Computed values

At the PET-OMat-S (machine-learned potential) level, Nb substituting for W in a sheet of Cu2WP2Cl2 (1 in 4) shows a substitution energy of -1.2 eV.

According to PBE, N$_{H}$ in tetragonal Li$_4$RhH$_4$ (space group I4/m) (site fraction 1/16) (remark: doubtful: it includes the strain energy of another functional's geometry) has a substitution energy of 0.0 eV.

According to PET-OMAD-S (machine-learned potential), Sb$_{Si}$ (site 3 of 5) in trigonal SiC (space group P3m1) (site fraction 1/20) has a substitution energy of 3.5 eV.

At the LDA level, Sc$_{Ti}$ (site 2 of 3) in trigonal TiSiC$_2$ (space group P3m1) (site fraction 1/9) (remark: doubtful: it includes the strain energy of another functional's geometry) shows a substitution energy of 1.2 eV.

According to LDA, Cd substituting for Sb (site 1 of 2) in Ge3Sb2Se6 (space group Cm) (1 in 6) (remark: doubtful: it includes the strain energy of another functional's geometry) has a substitution energy of -0.9 eV.

According to LDA, Al$_{Si}$ (site 2 of 2) in orthorhombic ordered Ge$_{0.25}$Si$_{0.75}$O$_2$ (space group Cmmm) (site fraction 1/6) (remark: doubtful: it includes the strain energy of another functional's geometry) has a substitution energy of 1.2 eV.

According to revPBE, Co$_{Ca}$ (4-fold site) in orthorhombic Ca$_2$Si (site fraction 1/16) (remark: doubtful: it includes the strain energy of another functional's geometry) has a substitution energy of 2.0 eV.

According to r2SCAN, Ga$_{Au}$ in tetragonal Zr$_2$Au (space group I4/mmm) (site fraction 1/9) (remark: doubtful: it includes the strain energy of another functional's geometry) has a substitution energy of 0.5 eV.

According to PBEsol, Pt$_{Au}$ in rhombohedral PdAu (space group R$\bar{3}$m) (+0.8% biaxial strain in the (0001) plane (cubic {111}), 1 in 16 substituted) (remark: doubtful) has a substitution energy of 0.4 eV.

At the PBE level, Ga$_{Ge}$ in tetragonal ordered YTiGe$_{0.5}$Si$_{0.5}$ (space group P4mm) (site fraction 1/4) (remark: doubtful: it includes the strain energy of another functional's geometry) shows a substitution energy of 0.9 eV.

According to PET-OMat-S (machine-learned potential), Ga$_{Hf}$ in cubic GeHfO$_4$ (space group F$\bar{4}$3m) (site fraction 1/4) has a substitution energy of 7.3 eV.

At the PBEsol level, Sn substituting for In in Nb3In (space group Pm-3n) (1 in 8) shows a substitution energy of -0.8 eV.